Relaxed structures from a DFT study of the As vacancy at the Ga core of the Lomer edge dislocation in GaAs (F-43m)

They can include metastable forms and reference structures, such as a clean host or a free molecule. Learned potentials proposed many of the starting structures, and made any amorphous part.

The defect in the dipole's cell (As279Ga280, charge -1), relaxed in r2SCAN:
559
Lattice="19.9079 -20.1493 -2.0116 19.9108 20.1493 1.9971 0 0 16.0337" pbc="T T T"
Ga 19.962 -18.001 -0.01
As 22.061 -16.567 -0.011
As 18.096 -16.495 -0.007
Ga 24.437 -12.283 -0.011
Ga 20.448 -12.239 -0.007
Ga 16.54 -12.142 -0.007
Ga 12.628 -11.994 -0.003
As 26.509 -10.886 -0.012
As 18.527 -10.752 -0.007
As 22.458 -10.805 -0.008
As 10.612 -10.689 -0.003
As 14.627 -10.679 -0.004
Ga 8.62 -6.717 -0.048
Ga 12.538 -6.639 0.025
Ga 16.464 -6.55 0.005
Ga 20.353 -6.468 -0.004
Ga 24.38 -6.461 -0.008
Ga 28.485 -6.385 -0.011
Ga 32.572 -6.385 -0.012
As 10.54 -5.322 0.045
As 6.778 -5.198 0.045
As 14.454 -5.209 0.007
As 18.324 -5.03 -0.002
As 22.303 -5.023 -0.007
As 26.359 -4.977 -0.006
As 34.698 -4.975 -0.014
As 30.528 -4.872 -0.011
Ga 11.884 -1.244 -0.016
Ga 5.566 -0.857 0.009
Ga 15.667 -0.816 -0.009
Ga 1.568 -0.742 0.004
Ga 19.677 -0.74 -0.008
Ga 23.723 -0.701 -0.006
Ga 37.34 -0.698 -0.015
Ga 27.786 -0.631 -0.01
Ga 33.272 -0.629 -0.01
As 19.579 -19.409 1.989
Ga 18.307 -15.084 1.997
Ga 22.266 -15.141 1.993
As 20.342 -13.662 1.996
As 24.352 -13.74 1.992
As 16.476 -13.521 1.996
Ga 18.521 -9.357 1.996
Ga 22.458 -9.358 1.996
Ga 26.503 -9.394 1.992
Ga 30.527 -9.393 1.993
Ga 10.596 -9.344 2
Ga 14.608 -9.331 1.998
As 8.601 -8.015 2.001
As 12.598 -8.017 1.999
As 16.559 -7.931 1.998
As 20.461 -7.897 1.996
As 24.464 -7.924 1.995
As 28.506 -7.883 1.993
Ga 10.015 -3.913 2.001
Ga 7.431 -3.809 2.002
Ga 14.162 -3.844 1.999
Ga 18.058 -3.618 1.998
Ga 22.087 -3.591 1.995
Ga 26.213 -3.516 1.996
Ga 34.857 -3.515 1.989
Ga 30.532 -3.364 1.993
As 12.07 -2.582 2
As 5.478 -2.294 2.002
As 15.945 -2.225 1.998
As 19.97 -2.152 1.996
As 24.026 -2.123 1.998
As 37.056 -2.123 1.988
As 28.204 -2.016 1.993
As 32.861 -2.016 1.992
Ga 13.047 1.93 1.999
Ga 8.24 1.951 2.001
Ga 4.074 2.101 2.003
Ga 17.173 2.105 1.997
Ga 21.186 2.144 1.998
Ga 25.104 2.208 1.994
Ga 35.954 2.21 1.991
Ga 28.793 2.661 1.996
Ga 32.263 2.661 1.989
As 10.631 3.13 2
As 6.265 3.469 2.001
As 14.988 3.478 1.999
As 19.093 3.585 1.999
As 23.051 3.649 1.995
As 26.768 3.918 1.995
As 34.288 3.919 1.99
As 30.528 4.26 1.992
Ga 8.605 7.732 2
Ga 12.633 7.73 2
Ga 16.709 7.866 2
Ga 20.695 7.909 1.996
Ga 24.594 7.995 1.997
Ga 28.509 8.152 1.992
As 10.62 9.249 2
As 14.636 9.263 2.001
As 18.685 9.345 1.997
As 22.614 9.395 1.997
As 26.503 9.456 1.995
Ga 24.683 13.605 2.016
Ga 16.768 13.69 2.001
Ga 20.792 13.681 2.003
As 18.846 15.129 2.001
As 22.823 15.119 2.002
Ga 19.961 -18.006 3.995
As 22.062 -16.574 3.991
As 18.096 -16.498 3.999
Ga 24.436 -12.283 3.996
Ga 20.447 -12.24 4
Ga 16.54 -12.142 4
Ga 12.628 -11.994 4.001
As 26.509 -10.886 3.996
As 18.527 -10.753 3.999
As 22.458 -10.806 3.999
As 10.612 -10.689 4.003
As 14.627 -10.679 4.001
Ga 12.539 -6.639 3.974
Ga 16.465 -6.551 3.991
Ga 20.353 -6.469 3.997
Ga 24.38 -6.461 3.997
Ga 28.484 -6.386 3.998
Ga 32.572 -6.385 3.996
As 10.54 -5.322 3.956
As 6.777 -5.198 3.958
As 14.455 -5.209 3.99
As 18.325 -5.031 3.997
As 22.303 -5.024 3.997
As 26.359 -4.977 4
As 34.698 -4.975 3.992
As 30.528 -4.872 3.997
Ga 11.883 -1.244 4.015
Ga 5.566 -0.857 3.994
Ga 15.667 -0.816 4.005
Ga 1.568 -0.743 4.004
Ga 19.677 -0.74 4
Ga 23.722 -0.7 4.001
Ga 37.34 -0.698 3.99
Ga 27.786 -0.631 3.996
Ga 33.272 -0.629 3.995
As 7.728 0.538 3.98
As 13.483 0.547 4.001
As 3.711 0.68 3.995
As 17.54 0.698 3.998
As 21.574 0.741 4.001
As 25.601 0.831 3.998
As 35.461 0.832 3.994
As 29.282 1.323 4
As 31.774 1.323 3.993
Ga 10.619 4.657 4.011
Ga 6.418 4.921 4.003
Ga 14.827 4.92 4.005
Ga 18.882 5.009 4.004
Ga 22.833 5.058 4
Ga 26.678 5.289 3.999
Ga 34.376 5.291 3.994
Ga 30.526 5.558 3.997
As 8.588 6.225 4.005
As 12.652 6.223 4.005
As 16.796 6.412 4.004
As 20.804 6.488 4
As 24.663 6.619 4
As 28.516 6.821 3.998
As 32.536 6.821 3.996
Ga 14.642 10.754 4.005
Ga 18.685 10.791 4.001
Ga 22.618 10.79 4.001
Ga 26.524 10.802 3.999
As 16.68 12.226 4.002
As 24.579 12.212 3.999
As 12.64 12.266 4.004
As 20.68 12.251 4.001
Ga 23.184 16.52 4
Ga 19.096 16.56 4.002
As 21.248 17.985 4.001
Ga 8.62 -6.717 4.05
Ga 9.494 -1.019 4.334
As 19.559 -19.4 6.003
Ga 18.307 -15.086 6.004
Ga 22.265 -15.146 5.997
As 20.342 -13.664 6.002
As 24.351 -13.743 5.997
As 16.476 -13.521 6.003
Ga 10.618 -9.357 6.012
Ga 18.518 -9.354 6
Ga 22.457 -9.359 6.003
Ga 26.502 -9.396 6
Ga 30.527 -9.394 6.001
Ga 14.601 -9.318 5.994
As 8.603 -8.06 6.033
As 12.593 -7.994 5.985
As 16.557 -7.924 5.997
As 20.461 -7.897 6.001
As 24.464 -7.924 6.002
As 28.505 -7.884 6.001
Ga 10.599 -4.055 5.997
Ga 6.811 -3.892 5.99
Ga 14.381 -3.867 6.005
Ga 18.153 -3.624 6.006
Ga 22.127 -3.594 6.003
Ga 26.228 -3.518 6.004
Ga 34.825 -3.516 5.997
Ga 30.527 -3.37 5.999
As 12.419 -2.529 6.019
As 5.118 -2.216 6.014
As 16.098 -2.212 6.007
As 20.038 -2.146 6.003
As 24.054 -2.121 6.005
As 36.998 -2.118 5.994
As 28.216 -2.016 6
As 32.836 -2.015 5.999
Ga 8.208 1.927 6.029
Ga 13.041 1.919 6.018
Ga 4.073 2.087 6.005
Ga 17.171 2.101 6.006
Ga 21.186 2.142 6.006
Ga 25.104 2.207 6.002
Ga 35.954 2.208 5.998
Ga 28.792 2.661 6.004
Ga 32.264 2.661 5.996
As 10.619 3.12 6.012
As 6.257 3.466 6.002
As 14.984 3.471 6.006
As 19.091 3.582 6.006
As 23.05 3.648 6.003
As 26.767 3.918 6.003
As 34.288 3.919 5.997
As 30.528 4.26 6.001
Ga 8.604 7.731 6.01
Ga 12.634 7.73 6.01
Ga 16.71 7.866 6.008
Ga 20.695 7.909 6.005
Ga 24.594 7.995 6.004
Ga 28.509 8.152 6.003
As 10.619 9.248 6.009
As 14.636 9.263 6.009
As 18.686 9.345 6.005
As 22.615 9.395 6.004
As 26.503 9.456 6.002
Ga 24.683 13.605 5.982
Ga 16.768 13.69 6.004
Ga 20.792 13.681 5.999
As 18.846 15.129 6.003
As 22.823 15.119 5.997
As 8.769 -2.535 6.056
Ga 19.951 -17.999 8.008
As 22.048 -16.563 8.006
As 18.087 -16.492 8.011
Ga 24.438 -12.288 8.005
Ga 20.448 -12.242 8.007
Ga 16.539 -12.139 8.004
Ga 12.635 -11.996 8.013
As 26.508 -10.888 8.004
As 18.528 -10.752 8.005
As 22.46 -10.808 8.007
As 10.619 -10.693 8.017
As 14.627 -10.671 8.001
Ga 8.629 -6.693 8.015
Ga 12.591 -6.682 8.009
Ga 16.494 -6.565 8.009
Ga 20.37 -6.475 8.008
Ga 24.387 -6.464 8.006
Ga 28.485 -6.386 8.005
Ga 32.568 -6.386 8.004
As 10.607 -5.371 8.012
As 6.731 -5.231 8.011
As 14.495 -5.227 8.01
As 18.351 -5.039 8.009
As 22.318 -5.027 8.007
As 26.364 -4.978 8.008
As 34.687 -4.976 8.001
As 30.526 -4.871 8.005
Ga 9.409 -1.216 8.049
Ga 11.839 -1.231 8.022
Ga 5.549 -0.823 8.018
Ga 15.682 -0.821 8.013
Ga 1.54 -0.741 8.017
Ga 19.691 -0.742 8.009
Ga 23.731 -0.702 8.01
Ga 37.323 -0.699 8
Ga 27.793 -0.632 8.005
Ga 33.26 -0.631 8.004
As 7.75 0.534 8.019
As 13.483 0.533 8.014
As 3.683 0.698 8.017
As 17.551 0.7 8.01
As 21.583 0.744 8.01
As 25.607 0.831 8.006
As 35.449 0.834 8.003
As 29.282 1.326 8.008
As 31.773 1.326 8.002
Ga 10.618 4.651 8.019
Ga 6.416 4.916 8.013
Ga 14.827 4.917 8.011
Ga 18.881 5.008 8.011
Ga 22.834 5.057 8.007
Ga 26.677 5.289 8.008
Ga 34.376 5.291 8.001
Ga 30.528 5.558 8.005
As 8.587 6.221 8.013
As 12.652 6.22 8.012
As 16.795 6.41 8.011
As 20.804 6.487 8.008
As 24.662 6.62 8.008
As 28.516 6.82 8.007
As 32.537 6.824 8.004
Ga 14.643 10.754 8.013
Ga 18.687 10.793 8.007
Ga 22.624 10.799 8.002
Ga 26.506 10.79 8.013
As 16.68 12.227 8.009
As 24.585 12.228 7.993
As 12.641 12.265 8.012
As 20.682 12.255 8.005
Ga 22.979 16.521 8.009
Ga 19.015 16.557 8.01
As 21.101 18.006 8.008
As 19.559 -19.401 10.012
Ga 18.304 -15.08 10.016
Ga 22.263 -15.143 10.014
As 20.341 -13.66 10.016
As 24.35 -13.742 10.013
As 16.473 -13.512 10.015
Ga 18.529 -9.36 10.012
Ga 22.463 -9.361 10.012
Ga 26.504 -9.396 10.008
Ga 30.526 -9.394 10.009
Ga 10.615 -9.346 10.017
Ga 14.622 -9.338 10.015
As 8.604 -8.031 10.018
As 12.617 -8.02 10.016
As 16.572 -7.934 10.014
As 20.47 -7.9 10.012
As 24.468 -7.925 10.011
As 28.506 -7.883 10.009
Ga 10.615 -4.04 10.017
Ga 6.834 -3.87 10.018
Ga 14.391 -3.867 10.016
Ga 18.164 -3.626 10.014
Ga 22.133 -3.595 10.012
Ga 26.231 -3.519 10.013
Ga 34.821 -3.517 10.006
Ga 30.526 -3.369 10.009
As 8.789 -2.526 10.017
As 12.438 -2.522 10.017
As 5.119 -2.217 10.018
As 16.11 -2.215 10.015
As 20.046 -2.146 10.013
As 24.059 -2.121 10.015
As 36.993 -2.118 10.005
As 28.218 -2.016 10.01
As 32.833 -2.015 10.009
Ga 8.195 1.932 10.018
Ga 13.048 1.92 10.016
Ga 4.059 2.105 10.02
Ga 17.177 2.104 10.014
Ga 21.189 2.143 10.015
Ga 25.107 2.206 10.011
Ga 35.948 2.209 10.008
Ga 28.792 2.662 10.013
Ga 32.263 2.662 10.007
As 10.619 3.115 10.017
As 6.247 3.474 10.018
As 14.989 3.473 10.015
As 19.096 3.586 10.017
As 23.053 3.648 10.012
As 26.767 3.919 10.013
As 34.287 3.921 10.006
As 30.527 4.261 10.01
Ga 8.603 7.729 10.017
Ga 12.634 7.728 10.016
Ga 16.709 7.865 10.016
Ga 20.696 7.911 10.01
Ga 24.59 7.992 10.015
Ga 28.511 8.153 10.011
As 10.618 9.246 10.016
As 14.636 9.262 10.017
As 18.685 9.345 10.011
As 22.615 9.399 10.008
As 26.499 9.45 10.016
Ga 24.644 13.579 10.009
Ga 16.756 13.686 10.015
Ga 20.77 13.673 10.013
As 18.824 15.123 10.014
As 22.789 15.108 10.012
Ga 19.96 -18.004 12.018
As 22.061 -16.572 12.02
As 18.095 -16.495 12.02
Ga 24.436 -12.283 12.015
Ga 20.446 -12.237 12.02
Ga 16.537 -12.136 12.023
Ga 12.634 -11.996 12.019
As 26.509 -10.886 12.013
As 22.458 -10.805 12.019
As 10.618 -10.693 12.017
As 14.626 -10.669 12.029
As 18.526 -10.749 12.021
Ga 8.629 -6.693 12.02
Ga 12.591 -6.682 12.023
Ga 16.494 -6.565 12.02
Ga 20.37 -6.475 12.017
Ga 24.388 -6.464 12.016
Ga 28.485 -6.386 12.015
Ga 32.568 -6.386 12.014
As 10.607 -5.371 12.023
As 6.731 -5.231 12.024
As 14.495 -5.227 12.021
As 18.351 -5.039 12.019
As 22.318 -5.027 12.016
As 26.365 -4.978 12.018
As 34.687 -4.976 12.011
As 30.526 -4.871 12.014
Ga 9.409 -1.216 11.986
Ga 11.839 -1.231 12.011
Ga 5.549 -0.823 12.019
Ga 15.682 -0.821 12.017
Ga 1.54 -0.741 12.025
Ga 19.691 -0.741 12.017
Ga 23.731 -0.702 12.019
Ga 37.323 -0.699 12.009
Ga 27.793 -0.632 12.015
Ga 33.26 -0.631 12.014
As 7.75 0.534 12.016
As 13.483 0.533 12.018
As 3.683 0.698 12.024
As 17.551 0.699 12.017
As 21.583 0.744 12.02
As 25.607 0.83 12.016
As 35.448 0.834 12.013
As 29.282 1.326 12.017
As 31.773 1.326 12.011
Ga 10.618 4.651 12.015
Ga 6.415 4.917 12.023
Ga 14.827 4.918 12.019
Ga 18.883 5.011 12.021
Ga 22.831 5.055 12.017
Ga 26.677 5.289 12.017
Ga 34.379 5.29 12.012
Ga 30.529 5.559 12.014
As 8.586 6.221 12.022
As 12.652 6.221 12.02
As 16.796 6.412 12.022
As 20.805 6.492 12.018
As 24.66 6.616 12.018
As 28.517 6.82 12.015
As 32.541 6.82 12.014
Ga 14.639 10.753 12.021
Ga 18.679 10.789 12.018
Ga 22.61 10.786 12.017
Ga 26.511 10.801 12.015
As 16.674 12.225 12.019
As 20.671 12.248 12.017
As 24.567 12.212 12.016
As 12.637 12.266 12.021
Ga 22.975 16.52 12.017
Ga 19.008 16.554 12.019
As 21.095 18.004 12.018
As 19.579 -19.408 14.024
Ga 18.308 -15.084 14.023
Ga 22.266 -15.141 14.019
As 20.342 -13.661 14.023
As 24.352 -13.739 14.019
As 16.476 -13.52 14.023
Ga 10.618 -9.357 14.021
Ga 18.517 -9.352 14.027
Ga 22.457 -9.356 14.023
Ga 26.503 -9.395 14.017
Ga 30.527 -9.393 14.018
Ga 14.6 -9.317 14.036
As 8.603 -8.059 14.003
As 12.592 -7.993 14.047
As 16.557 -7.923 14.033
As 20.46 -7.895 14.025
As 24.464 -7.924 14.021
As 28.505 -7.884 14.018
Ga 10.599 -4.055 14.037
Ga 6.811 -3.892 14.045
Ga 14.381 -3.866 14.025
Ga 18.153 -3.624 14.022
Ga 22.127 -3.594 14.02
Ga 26.228 -3.519 14.022
Ga 34.825 -3.516 14.015
Ga 30.527 -3.37 14.02
As 8.769 -2.534 13.977
As 12.419 -2.529 14.014
As 5.118 -2.216 14.023
As 16.099 -2.212 14.023
As 20.038 -2.146 14.022
As 24.054 -2.121 14.024
As 36.998 -2.118 14.015
As 28.216 -2.016 14.02
As 32.836 -2.015 14.02
Ga 8.207 1.927 14.006
Ga 13.041 1.92 14.014
Ga 4.072 2.088 14.034
Ga 17.171 2.102 14.021
Ga 21.186 2.142 14.025
Ga 25.104 2.207 14.02
Ga 35.954 2.209 14.018
Ga 28.792 2.661 14.023
Ga 32.264 2.661 14.016
As 10.619 3.12 14.022
As 6.257 3.466 14.034
As 14.984 3.471 14.025
As 19.092 3.584 14.025
As 23.05 3.648 14.022
As 26.767 3.918 14.021
As 34.289 3.919 14.017
As 30.528 4.26 14.018
Ga 8.604 7.731 14.024
Ga 12.634 7.73 14.023
Ga 16.71 7.867 14.025
Ga 20.697 7.913 14.024
Ga 24.59 7.993 14.019
Ga 28.51 8.153 14.019
As 10.619 9.248 14.025
As 14.636 9.263 14.026
As 18.685 9.346 14.024
As 22.615 9.401 14.027
As 26.499 9.451 14.015
Ga 24.644 13.579 14.022
Ga 16.755 13.686 14.024
Ga 20.77 13.673 14.022
As 18.824 15.123 14.024
As 22.789 15.108 14.021
Ga 9.494 -1.02 15.701
As 13.484 0.547 16.031
As 3.711 0.681 16.045
As 17.54 0.698 16.029
As 21.574 0.74 16.03
As 25.601 0.83 16.024
As 35.461 0.832 16.022
As 29.282 1.323 16.026
As 31.775 1.323 16.02
Ga 10.619 4.657 16.023
Ga 6.418 4.921 16.033
Ga 14.827 4.92 16.026
Ga 18.881 5.009 16.028
Ga 22.834 5.058 16.025
Ga 26.677 5.289 16.025
Ga 34.376 5.292 16.02
Ga 30.528 5.558 16.022
As 8.588 6.225 16.029
As 12.652 6.223 16.028
As 16.795 6.412 16.029
As 20.804 6.488 16.026
As 24.662 6.621 16.026
As 28.517 6.82 16.022
As 32.537 6.824 16.022
Ga 14.643 10.754 16.031
Ga 18.687 10.794 16.029
Ga 22.624 10.8 16.034
Ga 26.506 10.79 16.019
As 16.68 12.227 16.03
As 24.585 12.229 16.039
As 12.641 12.266 16.03
As 20.682 12.255 16.031
Ga 22.979 16.521 16.024
Ga 19.015 16.557 16.027
As 21.101 18.006 16.028
As 7.729 0.537 16.055
